Calculations on a Hg_Ge center in diamond-cubic Ge [Fd-3m] (at the measured lattice, charge -1, spin 1/2, about Cs symmetry, nucleus: Ge with 4 Ge at 2.45 Å, 3.94 Å from the atom with the most spin, mean of 2 alike) with r2SCAN on HSE06 geometries (remark: probably depends on the cell's size; sensitive to the k-mesh; the isotropic part lacks core polarization) yield an a_iso(⁷³Ge) of -6.43 MHz and a ⁷³Ge dipolar hyperfine constant T (A∥ = a_iso + 2T) of -2.10 MHz.